r²SCAN predicts that Mn2PtGa [P4/mmm] has a plasma frequency of 2.99 eV, a rms Fermi velocity of 3.55 ×10⁵ m/s, a resistivity times mean free path of 21.2 ×10⁻¹⁶ Ω m², a lowest plasma frequency of 2.85 eV, a highest plasma frequency of 3.27 eV and a resistivity times mean free path along best axis of 16.7 ×10⁻¹⁶ Ω m².
r²SCAN gives Ca3Hf2ZrAs6 [C2/m] a plasma frequency of 2.04 eV, a rms Fermi velocity of 5.68 ×10⁵ m/s, a resistivity times mean free path of 68.7 ×10⁻¹⁶ Ω m², a lowest plasma frequency of 1.76 eV, a highest plasma frequency of 2.18 eV and a resistivity times mean free path along best axis of 61.3 ×10⁻¹⁶ Ω m².
r²SCAN gives NbRh2 [Cmmm] a plasma frequency of 4.09 eV, a rms Fermi velocity of 4.14 ×10⁵ m/s, a resistivity times mean free path of 13.7 ×10⁻¹⁶ Ω m², a lowest plasma frequency of 3.56 eV, a highest plasma frequency of 4.75 eV and a resistivity times mean free path along best axis of 9.76 ×10⁻¹⁶ Ω m².
r²SCAN predicts that Zr4AgZn5 [P4/mmm] has a plasma frequency of 2.53 eV, a rms Fermi velocity of 3.47 ×10⁵ m/s, a resistivity times mean free path of 27.7 ×10⁻¹⁶ Ω m², a lowest plasma frequency of 1.51 eV, a highest plasma frequency of 2.91 eV and a resistivity times mean free path along best axis of 21.2 ×10⁻¹⁶ Ω m².
r²SCAN predicts that NbNiRuZn [F-43m] has a plasma frequency of 3.74 eV, a rms Fermi velocity of 3.41 ×10⁵ m/s, a resistivity times mean free path of 12.8 ×10⁻¹⁶ Ω m² and a spin polarisation of current of 41 %.
r²SCAN gives LiPaPt6 [P4/mmm] a plasma frequency of 4.22 eV, a rms Fermi velocity of 4.01 ×10⁵ m/s, a resistivity times mean free path of 12.4 ×10⁻¹⁶ Ω m², a lowest plasma frequency of 3.79 eV, a highest plasma frequency of 4.42 eV and a resistivity times mean free path along best axis of 11.8 ×10⁻¹⁶ Ω m².
r2SCAN+rVV10 predicts that Tl4As [P4/nbm] has a plasma frequency of 3.70 eV, a rms Fermi velocity of 6.46 ×10⁵ m/s, a resistivity times mean free path of 25.0 ×10⁻¹⁶ Ω m², a lowest plasma frequency of 3.03 eV, a highest plasma frequency of 4.00 eV and a resistivity times mean free path along best axis of 21.9 ×10⁻¹⁶ Ω m².
r²SCAN gives YCo2ZnGe2 [P-3m1] a plasma frequency of 2.96 eV, a rms Fermi velocity of 3.15 ×10⁵ m/s, a resistivity times mean free path of 19.5 ×10⁻¹⁶ Ω m², a lowest plasma frequency of 2.04 eV, a highest plasma frequency of 3.32 eV and a resistivity times mean free path along best axis of 16.1 ×10⁻¹⁶ Ω m².
r²SCAN gives InGa2 [P63/mmc] a plasma frequency of 8.62 eV, a rms Fermi velocity of 12.3 ×10⁵ m/s, a resistivity times mean free path of 8.48 ×10⁻¹⁶ Ω m², a lowest plasma frequency of 8.53 eV, a highest plasma frequency of 8.78 eV and a resistivity times mean free path along best axis of 8.14 ×10⁻¹⁶ Ω m².
r²SCAN predicts that Ba4Ga3Sn [Pmm2] has a plasma frequency of 1.88 eV, a rms Fermi velocity of 2.93 ×10⁵ m/s, a resistivity times mean free path of 45.0 ×10⁻¹⁶ Ω m², a lowest plasma frequency of 0.76 eV, a highest plasma frequency of 2.39 eV and a resistivity times mean free path along best axis of 28.5 ×10⁻¹⁶ Ω m².
r²SCAN predicts that dichromium boride [Fddd] has a plasma frequency of 1.62 eV, a rms Fermi velocity of 1.52 ×10⁵ m/s, a resistivity times mean free path of 31.2 ×10⁻¹⁶ Ω m², a lowest plasma frequency of 1.40 eV, a highest plasma frequency of 1.85 eV and a resistivity times mean free path along best axis of 24.9 ×10⁻¹⁶ Ω m².
r²SCAN predicts that Hf5MnCo4 [P4/mmm] has a plasma frequency of 3.62 eV, a rms Fermi velocity of 4.16 ×10⁵ m/s, a resistivity times mean free path of 16.9 ×10⁻¹⁶ Ω m², a lowest plasma frequency of 3.19 eV, a highest plasma frequency of 3.81 eV and a resistivity times mean free path along best axis of 15.8 ×10⁻¹⁶ Ω m².
r²SCAN predicts that Zr4Al2CN [P-3m1] has a plasma frequency of 3.53 eV, a rms Fermi velocity of 4.31 ×10⁵ m/s, a resistivity times mean free path of 18.7 ×10⁻¹⁶ Ω m², a lowest plasma frequency of 3.05 eV, a highest plasma frequency of 3.74 eV and a resistivity times mean free path along best axis of 17.7 ×10⁻¹⁶ Ω m².
r²SCAN predicts that Na5Sn2 [R-3m] has a plasma frequency of 2.87 eV, a rms Fermi velocity of 5.77 ×10⁵ m/s, a resistivity times mean free path of 35.5 ×10⁻¹⁶ Ω m², a lowest plasma frequency of 2.38 eV, a highest plasma frequency of 3.09 eV and a resistivity times mean free path along best axis of 31.1 ×10⁻¹⁶ Ω m².
r²SCAN predicts that CaZn4Ge2 [P2/m] has a plasma frequency of 5.59 eV, a rms Fermi velocity of 10.5 ×10⁵ m/s, a resistivity times mean free path of 17.4 ×10⁻¹⁶ Ω m², a lowest plasma frequency of 5.46 eV, a highest plasma frequency of 5.82 eV and a resistivity times mean free path along best axis of 16.9 ×10⁻¹⁶ Ω m².
r²SCAN predicts that NiPtIn4 [P4/mmm] has a plasma frequency of 7.09 eV, a rms Fermi velocity of 10.1 ×10⁵ m/s, a resistivity times mean free path of 10.1 ×10⁻¹⁶ Ω m², a lowest plasma frequency of 6.71 eV, a highest plasma frequency of 7.27 eV and a resistivity times mean free path along best axis of 9.57 ×10⁻¹⁶ Ω m².